Simulation summary

| formula | space group | system | theory | remark | result |
|---|---|---|---|---|---|
| tetragonal CaF4Pd | #140 | - | GW (G0W0@r2SCAN) | doubtful | calculated largest energy gap near the Fermi level 4.733 eV |
| Ta2WMoO11 | R3m | sheet, 2 layers | HLE17 | doubtful | ionization energy 10.88 eV |
| tetragonal CrH5Rb2 | #123 | neutral vacancy on the Cr sublattice (VCr), 32-atom cell | r2SCAN | not the ground state | total spin moment ms of the cell 10 μB; maximum site-projected spin moment 2.860 μB |
| monoclinic Ge4NbNi3Ti4 | #6 | substitutional Pd on the Ni site (PdNi) (3-fold site), 1 in 6 | MS0 | - | average DOS within approximately ±0.4 eV of the Fermi level 0.658 states/eV per atom |